Calculated properties

Q: What does PBEsol ΔSCF on HSE06 geometries give for a Ge atom (bonded to 2 Si at 2.38 Å and 2 Ge at 2.42 Å; 0.7 Å into the Ge from the interface) in a stack of pseudomorphic Ge on Si(001) (remark: atoms' shifts narrowly missed their lab check; one small model of the interface)?
A: The Ge 2p CLS vs. mean BE inside the Ge is 0.00 eV, the initial-state (IS) term of the Ge 2p core-level shift (CLS) with the mean line inside the Ge taken as zero is -0.03 eV and the screening contribution to the Ge 2p binding energy shift relative to the average in the interior of the Ge layer is 0.03 eV.

Q: What does PBEsol ΔSCF on HSE06 geometries give for a Ge atom (bonded to 4 Ge at 2.45 to 2.46 Å; 8.6 Å into the Ge from the interface) in a stack of (001)Ge/GeO2 structure (model no. 2) (remark: atoms' shifts narrowly missed their lab check; one small model of the interface)?
A: The Ge 2p CLS vs. mean BE inside the Ge is 0.00 eV, the initial-state (IS) term of the Ge 2p core-level shift (CLS) with the mean line inside the Ge taken as zero is 0.00 eV and the screening contribution to the Ge 2p binding energy shift relative to the average in the interior of the Ge layer is 0.00 eV.